First-principles data

(2×1)-reconstructed Si(100) surface with each dimer atom capped by a single H, gain peak (mostly the C-C stretch of CH bonded to two C) in the infrared difference spectrum (after less before, reacting groups only, field normal to the surface, 20 cm-1 line width) of the step Si-H* + SiPh(OMe)3 → Si-SiPh(OMe)2* + MeOH, 1.2 nm² cell by r2SCAN+rVV10 (remark: the product may have lower forms) -> harmonic frequency 1136 cm^-1
Al3Ru2 (space group I4/mmm), potassium impurity atoms dissolved, rich limits set by the pure elements or spontaneous vacancies, ignoring other compounds by r²SCAN (remark: this method missed its lab check; may not be converged with the cell's size; this route is in doubt) -> activation energy for Ru-vacancy-mediated diffusion at equilibrium under Ru-rich conditions, referenced to the most stable site 6.19 eV, activation energy for Ru-vacancy-mediated diffusion at equilibrium under Al-rich conditions, referenced to the most stable site 3.01 eV
cubic indium(III) oxide, complex formed by Ti at the In position and an In vacancy, on the In site with 6 O neighbours at a mean 2.18 Å and the In site with 6 O neighbours at a mean 2.19 Å, net spin 1 μB at charge -1 and 0 μB at charge -2, in a metastable form at charge -1 by r²SCAN (remark: one charge is never the lowest (negative U)) -> mass-weighted lattice relaxation ΔQ between the -1 and -2 charge states 2.30 amu^½ Å, maximum displacement of any atom between the q = -1 and q = -2 geometries 0.15 angstrom
Sr and Ge co-doped wurtzite GaN (16.7% and 16.7% of cation sites, respectively), stress-free, one quasi-random Ga32Sr8Ge8N48 cell, uniform polarization reversal through the layered hexagonal structure by LDA (remark: the same calculation in r2SCAN+rVV10 missed its lab check; real films switch at far lower fields) -> forward-switching intrinsic Ec, from the steepest gradient of the energy–polarization path 46.9 MV/cm, homogeneous-switching coercive field from the path's steepest slope, backward 46.8 MV/cm
reaction Ni(EtCp)2* + H* → Ni(EtCp)* + EtCpH* on Ni/Si-terminated NiSi(010) (axes b < a < c), EtCpH: 1-ethylcyclopentadiene by harmonic transition-state theory on r2SCAN+rVV10//rev-vdW-DF2 (remark: the same calculation in rev-vdW-DF2 missed its lab check on barriers; the path may rise further; only an estimate, as no saddle converged) -> log10 of the forward reaction rate per site in s⁻¹ at unit coverages and 200 °C -0.4, log10 of the forward reaction rate per site in s⁻¹ at unit coverages and 300 °C 2.1, log10 of the forward reaction rate per site in s⁻¹ at unit coverages and 400 °C 3.9, log10 of the site-normalized backward rate constant in s⁻¹ at unit coverages, 300 °C -20.7
4H-silicon carbide, complex formed by As at the Si position and vanadium at the Si position, on the hexagonal site of Si and the quasi-cubic site of Si, net spin 1 μB at charge +1 and 2 μB at charge 0 by HSE06 + one-dimensional multiphonon theory (remark: other routes probably dominate; such values missed their lab check badly, and real capture can be far faster) -> electron capture cross section by direct multiphonon emission at 300 K for the defect in charge state +1 5.9e-20 cm², electron capture cross section by direct multiphonon emission at 150 K for the defect in charge state +1 8.3e-20 cm², electron capture cross section by direct multiphonon emission at 450 K for the defect in charge state +1 8.3e-20 cm², nonradiative electron capture coefficient at 300 K, direct multiphonon emission, for a center initially in charge state +1 1.2e-12 cm³/s, local Arrhenius activation energy of the electron-capture cross-section σn at about 300 K, trap charge +1 before capture 0.01 eV
the reaction Rh(acac)(cod)(g) + 67/4 O2(g) → Rh(s) + 13 CO2(g) + 19/2 H2O(g), acac: acetylacetonate, cod: 1,5-cyclooctadiene by ωB97M-V with measured sublimation enthalpies (remark: this method missed its lab check) -> ΔHr at 298 K -72.55 eV
baddeleyite (zirconium dioxide), complex formed by Ti at the Zr position and an O vacancy, charge 0, spin 1, on the O site with 3 Zr at a mean 2.09 Å, about C1 symmetry by PBEsol on HSE06 geometries -> total spin population on the O atoms 0.38 electrons, total spin population on the Ti atoms 1.15 electrons, total spin population on the Zr atoms 0.47 electrons
O_i near the a-ZrO2/a-Al2O3 interface, 3.2 Å into the amorphous ZrO2 from interface 2, bonded to 2 O at charge +2, bonded to 3 Zr at charge -2, Fermi level at the VBM of amorphous ZrO2, against O2 molecules by HSE06 (remark: one site in one model; not checked against measurements) -> ΔHf (q = +1) -0.40 eV, ΔHf (q = 0) 0.84 eV, ΔHf (q = -2) 4.43 eV
Al3Ni2 (space group P-3m1), substrate-free layer, 1 nm thick, parallel to the (11-20) plane, 5 atomic layers by r²SCAN -> optimized spacing between layers 1 and 2, counted from the top surface 1.975 angstrom, optimized spacing between layers 2 and 3, counted from the top surface 2.005 angstrom, optimized spacing between layers 3 and 4, counted from the top surface 2.005 angstrom
OH-terminated amorphous SiO2 (4.1 OH nm⁻²), reaction O-H* + SiH3(NsBu2) → O-SiH3* + HNsBu2 (first ligand exchange; NsBu2 = di-sec-butylamido), 1.45 nm² cell by r2SCAN+rVV10 (remark: one patch of a glass that a learned potential made) -> E_HOMO (slab, vs. vacuum, before reaction) -8.14 eV, energy of the slab's lowest unoccupied state relative to the vacuum level before reaction -1.94 eV, ε_HOMO of the product slab relative to the vacuum level after removal of any volatile product -7.99 eV, vacuum-referenced LUMO level of the slab after the step and desorption of any gaseous product -1.82 eV
nickel monoaluminide (NiAl) (space group Pm-3m), H adatom on the (110) surface, unreconstructed, with the step along [1-11], on the vicinal (5 4 -1) surface with terraces 10.5 Å wide, one H per 9.9 Å of step by GGA-PBEsol (remark: the same calculation in r2SCAN+rVV10 missed its lab check; the binding is too near zero to tell its sign) -> step binding energy (most stable step site vs. most stable terrace site, positive if the step is favored) 0.05 eV, step energy change Δβ per unit length (H moved from terrace to step) -5 meV/Å, dilute-limit Boltzmann estimate of log10(best step site occupancy/best terrace site occupancy) at 25 °C 0.8, dilute-limit Boltzmann estimate of log10(best step site occupancy/best terrace site occupancy) at 200 °C 0.5, dilute-limit Boltzmann estimate of log10(best step site occupancy/best terrace site occupancy) at 400 °C 0.3